Calculated properties

Crystal	Symmetry	Case	Method	Nuclear quadrupole coupling constant (NQCC) of gallium-69 [MHz]	Voronoi spin population of the atom [electrons]
wurtzite GaN	P63mc	Tc on Ga's site, charge +2, spin 1, about C3v symmetry, nucleus: Ga with 4 N at 1.94 to 1.96 Å, 5.53 Å from the atom with the most spin, mean of 3 alike	DD-PBE0 on HSE06 geometries	5.86	0.000